Computed values

r2SCAN meta-GGA gives Rb2Ga2SiGe [P-6m2, #187] (biaxially strained by +3% in the (0001) plane, cell otherwise fixed) an E_strain of 19.52 meV per atom and an average in-plane normal stress (+ tensile, − compressive) of 3.261 GPa.
r2SCAN+rVV10 predicts that ordered In0.5Ga0.5Se [P3m1, #156] ([11-20], [0001] shear strain component = +4.5%) has an E_strain of 1.516 meV per atom and a shear stress of 0.364 GPa.
vdW-DF-C09 gives Mg2ZnN2 [I4/mmm] (-2% uniaxial strain along [100]) an E_strain of 3.836 meV per atom and a σ (uniaxial, tension positive) of -5.138 GPa.
r2SCAN+rVV10 predicts that alpha-GeS (-0.8% uniaxial strain parallel to [001]) has an E_strain of 0.118 meV per atom and a σ (uniaxial, tension positive) of -0.222 GPa.
Tersoff (force field) predicts that 15R-SiC [R3m, #160] (+0.8% uniaxial strain parallel to [11-20]) has an E_strain of 0.922 meV per atom and a σ (uniaxial, tension positive) of 3.571 GPa.
DFT (PBEsol) predicts that HfZrN2O [I4mm, #107] (+1.5% uniaxial strain parallel to [110]) has an E_strain of 2.729 meV per atom and a σ (uniaxial, tension positive) of 3.416 GPa.
WC gives InAl2NP2 [I-4m2, #119] (-4.5% axial strain along [001] at fixed cross-section) an E_strain of 12.80 meV per atom and a σ (uniaxial, tension positive) of -5.073 GPa.
HSE06 hybrid DFT gives Ba2LaTaO6 [R-3] (+2.4% uniaxial strain along [1-100], other dimensions held) (remark: doubtful: a reported test of magnetic order or of stability may not show what is said of it) an E_strain of 5.528 meV per atom.